Computed values

r2SCAN+D3(BJ) run on As₂CuO₆ (#2), -2.4% uniaxial strain parallel to [010] finished: total magnetic moment per atom = 0.11 μB per atom
DFT-LDA run on Sr2Fe3O5 (Cmmm) finished: total magnetic moment per atom = 0.98 μB per atom
DFT (PBEsol) run on MnNd₂ReSn₂ (#115), pressurized to 4.5 GPa (remark: doubtful) finished: total magnetic moment per atom = 0.69 μB per atom
DFT-LDA run on HfMn₂Zn₃ (#123), at the lattice parameters of HfTi₂Zn₃ finished: total magnetic moment per atom = 1.01 μB per atom
MS0 run on NbMnAl (P63/mmc), spins alternating (0001) planes finished: total magnetic moment per atom = 0.00 μB per atom
hybrid DFT (HSE06) run on Co₂Ni₂Pt₅Ru (#10) finished: total magnetic moment per atom = 1.04 μB per atom
DFT (r2SCAN) run on VAu5Ag2 (I4/mmm) finished: total magnetic moment per atom = 0.34 μB per atom
DFT (PBEsol) run on β-MnO2 (P42/mnm), +1.5% biaxial strain in the (001) plane, other dimensions held finished: total magnetic moment per atom = 0.00 μB per atom
DFT (r2SCAN) run on Fe₄Mn₃Pt (#12), at the lattice parameters of Fe₄PtPd₃ finished: total magnetic moment per atom = 2.87 μB per atom
MS2 run on FeIr₃ (#221) (remark: doubtful: the cell isn't fully relaxed) finished: total magnetic moment per atom = 0.79 μB per atom
DFT (r2SCAN) run on CoHgNi₂ (#123), at the lattice parameters of CoNi₂Zn finished: total magnetic moment per atom = 0.71 μB per atom
DFT (r2SCAN) run on CoCu₃Sc₄ (#123) (remark: doubtful) finished: total magnetic moment per atom = 0.07 μB per atom
hybrid DFT (HSE06) run on CoK₂Pd₂S₄ (#69), opposite spins on successive (001) layers finished: total magnetic moment per atom = 0.00 μB per atom
AM05 run on Mn2NiZnC (P4/mmm), spins parallel finished: total magnetic moment per atom = 0.81 μB per atom
DFT (r2SCAN) run on Co₃FeNi (#25) (remark: not the ground state; doubtful: the cells may be in different spin or electronic states, so their differences needn't come from the stated change) finished: total magnetic moment per atom = 0.62 μB per atom
DFT (r2SCAN) run on L21 Ag₂GdIn finished: total magnetic moment per atom = 1.80 μB per atom